Calculated properties

LDA gives Au substituting for Pt in Zr4PtGa3 (space group Pmm2) (1 in 4) (remark: doubtful: it includes the strain energy of another functional's geometry) a ΔE_sub of 1.08 eV.

PBEsol gives the (110) surface of Ti3Co2Cu (space group P4/mmm) (8.3 Å film) a DOS within ~0.2 eV of EF of 1.053 states/eV per atom, a spin polarisation in the vicinity of the Fermi level of 12.62 % and a maximum spin magnetic moment on a single atom of 0.328 μB.

mBJ predicts that a neutral Li vacancy (site 2 of 5) in Li8TeSe3O16 (space group P2) (28-atom cell) has a cell spin magnetic moment of 1 μB and a maximum spin magnetic moment on a single atom of 0.775 μB.

r²SCAN gives Sc_{Nb} in Ta3NbW4 (space group Pmmm) (1 in every 4 substituted) a lattice parameter a of 3.229 Å, a b-axis lattice constant of 4.570 Å, a unit cell dimension c of 9.145 Å, an average distance from the dopant site to its 8 nearest neighbors of 2.839 Å and a ΔV_atom/V_atom of 0.490 %.

r²SCAN gives Ag substituting for Ti in TiMo4 (space group R-3m) (1 in 7) a DOS within ~0.4 eV of EF of 0.627 states/eV per atom.

PBEsol gives the (101) surface of CaV2Ga4 (space group I4/mmm) (t_film = 4.0 Å) a DOS within ~0.2 eV of EF of 0.955 states/eV per atom.

r2SCAN+D3(BJ) predicts that V_{S} (q = 0) (site 3 of 4) in TaTi2SnS8 (space group C2/m) (relative to the pure elements, supercell of 24 atoms) has an E_f of 1.97 eV.

SG4 predicts that NbRuNiAl (space group F-43m) has a K0 of 218 GPa.

HSE06+D3 predicts that a sheet of TiS3 (space group Cmcm) (3L) has a cleaving energy of 0.28 J m⁻².

SG4 predicts that the (100) surface of ZrNi2Al5 (space group I4/mmm) (t_film = 10.0 Å) has a work function Φ of 4.34 eV.

HISS predicts that the (10-10) surface of AgAlO2 (space group P6_3/mmc) (t_film = 7.5 Å) has an electron affinity (EA) of 3.06 eV.

HSE06 gives Cl_{O} (site 1 of 3) in RuO2 (space group C2/m) (1 in every 24 substituted) (remark: doubtful: the cell isn't fully relaxed) a ΔE_sub of 1.64 eV.

r2SCAN+SOC gives a neutral Ca vacancy (site 2 of 2) in Sr2Ca2Au (space group C2/m) (30-atom cell, from the pure elements) (remark: doubtful: it includes the strain energy of another functional's geometry) an E_f of 0.95 eV.

r²SCAN gives the (100) surface of Ti4CO5 (space group C2/m) (18.3 Å film) a mean NN distance of 1.973 Å, a vertical distance between the film's topmost and bottommost nuclei of 16.21 Å and a shortest nearest-neighbor distance of 1.904 Å.

PBEsol gives Sc4ZrTi6Mn5P8 (space group Cmm2) a ΔHf of -1.05 eV per atom.

PBEsol gives As_{Rh} in WRh3 (space group P6_3/mmc) (1 in every 18 substituted) a DOS within ~0.4 eV of EF of 0.769 states/eV per atom.